Simulation summary

formula & symmetry & functional & result \\
\hline
tetragonal MgGe$_{2}$As$_{2}$ & #141 & r²SCAN & crystallographic density D$_{x}$ 4.33 g/cc; energy relative to competing phases 67 meV per atom; cohesive energy E$_{c}$ 3.27 eV atom⁻¹; N(E$_{F}$) 0.13 per eV per atom \\
trigonal MnGeTeO$_{6}$ & #149 & r²SCAN+U+rVV10 & crystallographic density D$_{x}$ 5.93 g/cc; energy relative to competing phases 15 meV per atom \\
orthorhombic V$_{2}$Pd$_{2}$Pt & #71 & r²SCAN & crystallographic density D$_{x}$ 11.73 g/cc; energy relative to competing phases 31 meV per atom; cohesive energy E$_{c}$ 5.07 eV atom⁻¹; N(E$_{F}$) 0.81 per eV per atom \\
rhombohedral Cu$_{2}$MnV$_{3}$S$_{8}$ & #160 & r²SCAN+rVV10 & crystallographic density D$_{x}$ 4.16 g/cc; cohesive energy E$_{c}$ 4.63 eV atom⁻¹; N(E$_{F}$) 0.317 per eV per atom \\